First-principles data

1. Ba2Zn3Ga5 in P-4m2, tetragonal: r2SCAN+rVV10 formation energy -0.41 eV/atom